Calculated properties

crystal; case; functional; remark; net GPC (Hf, 100 °C) [atoms/nm²]; net GPC (Si, 100 °C) [atoms/nm²]; net GPC (Hf, 200 °C) [atoms/nm²]; net GPC (Si, 200 °C) [atoms/nm²]; net GPC (Hf, 300 °C) [atoms/nm²]; net GPC (Si, 300 °C) [atoms/nm²]
thermal ALD of HfSi on Si-terminated HfSi(210) (axes b < c < a) from HfCp2Cl2, then SiH4, then H2; doses: 10 Pa for 2 s then 100 Pa for 10 s then 100 Pa for 10 s, with 5 s purges; a mean-field microkinetic model on r²SCAN+rVV10//rev-vdW-DF2 (worse than guessing on published processes); "this model missed its lab check; the model has no sink for the precursor's carbon, so any that stays limits growth; no growth of HfSi, with solid SiC favoured; that may be false, as this functional puts deposition too far uphill"; 0.00; 0.00; 0.00; 0.00; 0.00; 0.00